Computed values

LaNiGa2 (Cmmm), at 9 GPa / PBEsol / density of states within about 0.2 eV of the Fermi level 0.688 states/eV per atom
Al7As4Sb3 (R3m, No. 160), -4.5% biaxial strain in the (0001) plane, other dimensions held / PBE / mean distance to the nearest neighbour 2.476 Å / shortest distance from Al to its first shell of neighbours 2.437 Å / longest distance from Al to its first shell of neighbours 2.630 Å
ordered CuCd0.5Zn0.5O2 (Cm, No. 8) / MACE-MPA-0 (machine-learned potential) / lowest optical phonon at the zone centre (negative if imaginary) 50.03 cm⁻¹
ordered Cd0.4Hg0.6S0.6Se0.4 (R3m, No. 160) / MACE-MPA-0 (machine-learned potential) / bulk modulus 45 GPa
CsRbMnH6 (F-43m, No. 216) / PET-OMat-S+D3(BJ) (machine-learned potential) / lowest optical phonon at the zone centre (negative if imaginary) 64.19 cm⁻¹
TiVC (P3m1, No. 156) / RPBE / calculated band gap 0.00 eV
Hf3Si3N8 (R3, No. 146) / MACE-MPA-0 (machine-learned potential) (remark: without LO-TO splitting) / highest zone-center phonon 783 cm⁻¹
Sc4Ga3BN8 (Pm, No. 6), at 3 GPa / PBE / electron effective mass 0.35 electron masses
Ga2Ir (P4/mmm, No. 123), on the lattice of Ga2Cu / WC / density of states within about 0.2 eV of the Fermi level 0.433 states/eV per atom / mean Fermi velocity 7.186 10⁵ m/s
Ga2AlBN4 (Pm, No. 6), -1% biaxial strain in the (001) plane / PBEsol / energy relative to the unstrained cell 2.933 meV/atom / mean in-plane stress, positive in tension -4.753 GPa
Ba2TaSnO6 (P4/mmm), +4.5% biaxial strain in the (001) plane, other dimensions held / PBEsol / calculated band gap 0.00 eV
La2WO6 (I-42m, No. 121) / HSE06@PBE / calculated smallest direct gap 6.082 eV
Li3AsO4 (Pmn21, No. 31), +2.4% uniaxial strain along [001], other dimensions held / optB88-vdW / electron effective mass 0.62 electron masses
ordered Hf0.5Zr0.5B (Pmc21, No. 26) / PET-MAD-S 1.6 (machine-learned potential) / formation energy -0.85 eV per atom
Ge3Br2I4 (P-3m1) / LDA / lowest optical phonon at the zone centre (negative if imaginary) 14.79 cm⁻¹
ordered In0.5Ga0.5P (P-4m2, No. 115), on the lattice of InGaAs2 / LAK / calculated band gap 0.80 eV; vs experiment: unstrained In0.5Ga0.5P (alloy, F-43m): band gap = 1.9 eV (298 K, direct, random alloy (disordered Ga/In))
ordered Sn0.375Ge0.625 (Pm, No. 6), -0.5% biaxial strain in the (001) plane / RPBE / volume 29.5 Å³ per atom
ordered Cd0.5Mg0.5Te (P3m1, No. 156) / PBEsol / density 4.809 g/cm³ / mean distance to the nearest neighbour 2.796 Å / lattice constant a 4.576 Å / lattice constant c 7.463 Å / mean distance from the Mg site to its 4 nearest neighbours 2.789 Å
ordered Zn3Ga0.5Al1.5O6 (Cm, No. 8), -1% uniaxial strain along [001] / MACE-MPA-0 (machine-learned potential) / volume 11.1 Å³ per atom
ordered Cd0.5Zn0.5S (P63mc, No. 186), +2% biaxial strain in the (10-10) plane / LDA / electron effective mass 0.14 electron masses
cubic PbZrO3 (Pm-3m) / PBEsol / shear modulus (Hill average) 82.29 GPa / Young's modulus (Hill average) 212.6 GPa / elastic constant C11 327.3 GPa / elastic constant C12 91.26 GPa / elastic constant C44 64.42 GPa; vs experiment: C11 = 212 GPa (cubic perovskite, single crystal, paraelectric phase, 151 K above Tc, slightly clamped, Brillouin light scattering), C44 = 71.3 GPa (cubic perovskite, single crystal, paraelectric phase, about 151 K above the antiferroelectric transition, Brillouin light scattering)
TbAs (Fm-3m, No. 225), -2.25% biaxial strain in the (001) plane, other dimensions held / PBEsol / magnetic moment 2.99 μB per atom
ordered Al0.5In0.5ZrN2 (Cmmm, No. 65) / PET-OMat-S (machine-learned potential) / lowest optical phonon at the zone centre (negative if imaginary) 104.4 cm⁻¹
GeSi3C3Sn (P3m1, No. 156), at 1.5 GPa / GFN1-xTB (tight binding) / volume 14.0 Å³ per atom